Computed values

## gas-phase reaction SeMe(vinyl) → SeMe + vinyl
a collision-limit estimate on PBE0-D3(BJ) results
remark: not checked against measurements
log₁₀ of the upper-bound high-pressure-limit rate coefficient in s⁻¹ at 200 °C: -15.0
log₁₀ of the upper-bound high-pressure-limit rate coefficient in s⁻¹ at 300 °C: -9.1
log₁₀ of the upper-bound high-pressure-limit rate coefficient in s⁻¹ at 400 °C: -5.0

## gas-phase reaction ReF2 → ReF + F
a collision-limit estimate on CCSD(T)//PBE0-D3(BJ) results
remark: not checked against measurements; a ground state's spin is unsure
log₁₀ of the upper-bound high-pressure-limit rate coefficient in s⁻¹ at 200 °C: -43.0
log₁₀ of the upper-bound high-pressure-limit rate coefficient in s⁻¹ at 300 °C: -32.6
log₁₀ of the upper-bound high-pressure-limit rate coefficient in s⁻¹ at 400 °C: -25.3

## gas-phase reaction InH2(OEt) → InH2 + OEt
a collision-limit estimate on PBE0-D3(BJ) results
remark: not checked against measurements
log₁₀ of the upper-bound high-pressure-limit rate coefficient in s⁻¹ at 200 °C: -15.5
log₁₀ of the upper-bound high-pressure-limit rate coefficient in s⁻¹ at 300 °C: -9.6
log₁₀ of the upper-bound high-pressure-limit rate coefficient in s⁻¹ at 400 °C: -5.5

## gas-phase reaction TiCl3(NMe2) → TiCl2(NMe2) + Cl
a collision-limit estimate on ωB97M-V//PBE0-D3(BJ) results
remark: not checked against measurements
log₁₀ of the upper-bound high-pressure-limit rate coefficient in s⁻¹ at 200 °C: -25.4
log₁₀ of the upper-bound high-pressure-limit rate coefficient in s⁻¹ at 300 °C: -18.1
log₁₀ of the upper-bound high-pressure-limit rate coefficient in s⁻¹ at 400 °C: -12.9

## gas-phase reaction [Cu(OAc)]2 → 2 Cu(OAc)
a collision-limit estimate on ωB97M-V//PBE0-D3(BJ) results
remark: not checked against measurements; unsure, as CCSD(T) disagrees
log₁₀ of the upper-bound high-pressure-limit rate coefficient in s⁻¹ at 200 °C: -18.6
log₁₀ of the upper-bound high-pressure-limit rate coefficient in s⁻¹ at 300 °C: -11.8
log₁₀ of the upper-bound high-pressure-limit rate coefficient in s⁻¹ at 400 °C: -7.1

## the gas-phase reaction BiMe2(OSiMe3) → BiMe2 + OSiMe3
a collision-limit estimate on ωB97M(2)//PBE0-D3(BJ) results
remark: not checked against measurements
log₁₀ of the upper-bound high-pressure-limit rate coefficient in s⁻¹ at 200 °C: -17.5
log₁₀ of the upper-bound high-pressure-limit rate coefficient in s⁻¹ at 300 °C: -11.1
log₁₀ of the upper-bound high-pressure-limit rate coefficient in s⁻¹ at 400 °C: -6.6

## gas-phase reaction ZnMe(NEt2) → Zn(NEt2) + Me
a collision-limit estimate on PBE0-D3(BJ) results
remark: not checked against measurements
log₁₀ of the upper-bound high-pressure-limit rate coefficient in s⁻¹ at 200 °C: -16.1
log₁₀ of the upper-bound high-pressure-limit rate coefficient in s⁻¹ at 300 °C: -10.0
log₁₀ of the upper-bound high-pressure-limit rate coefficient in s⁻¹ at 400 °C: -5.8

## gas-phase reaction GeH2F2 → GeH2F + F
a collision-limit estimate on ωB97M(2)//PBE0-D3(BJ) results
remark: not checked against measurements
log₁₀ of the upper-bound high-pressure-limit rate coefficient in s⁻¹ at 200 °C: -42.1
log₁₀ of the upper-bound high-pressure-limit rate coefficient in s⁻¹ at 300 °C: -31.7
log₁₀ of the upper-bound high-pressure-limit rate coefficient in s⁻¹ at 400 °C: -24.4

## gas-phase reaction PMe2I → PMe2 + I
a collision-limit estimate on ωB97M(2)//PBE0-D3(BJ) results
remark: not checked against measurements
log₁₀ of the upper-bound high-pressure-limit rate coefficient in s⁻¹ at 200 °C: -8.9
log₁₀ of the upper-bound high-pressure-limit rate coefficient in s⁻¹ at 300 °C: -4.5
log₁₀ of the upper-bound high-pressure-limit rate coefficient in s⁻¹ at 400 °C: -1.4

## gas-phase reaction InCl2(acac) → InCl(acac) + Cl, acac: acetylacetonato
a collision-limit estimate on CCSD(T)//PBE0-D3(BJ) results
remark: not checked against measurements
log₁₀ of the upper-bound high-pressure-limit rate coefficient in s⁻¹ at 200 °C: -25.0
log₁₀ of the upper-bound high-pressure-limit rate coefficient in s⁻¹ at 300 °C: -17.6
log₁₀ of the upper-bound high-pressure-limit rate coefficient in s⁻¹ at 400 °C: -12.4

## gas-phase reaction Ni(PMe3)4 → Ni(PMe3)3 + PMe3
a collision-limit estimate on r2SCAN-D4//PBE0-D3(BJ) results
remark: not checked against measurements
log₁₀ of the upper-bound high-pressure-limit rate coefficient in s⁻¹ at 200 °C: 4.7
log₁₀ of the upper-bound high-pressure-limit rate coefficient in s⁻¹ at 300 °C: 7.6
log₁₀ of the upper-bound high-pressure-limit rate coefficient in s⁻¹ at 400 °C: 9.7

## gas-phase reaction ZnMe(Me-amd) → Zn(Me-amd) + Me, Me-amd: N,N'-dimethylacetamidinato
a collision-limit estimate on PBE0-D3(BJ) results
remark: not checked against measurements
log₁₀ of the upper-bound high-pressure-limit rate coefficient in s⁻¹ at 200 °C: -15.3
log₁₀ of the upper-bound high-pressure-limit rate coefficient in s⁻¹ at 300 °C: -9.5
log₁₀ of the upper-bound high-pressure-limit rate coefficient in s⁻¹ at 400 °C: -5.4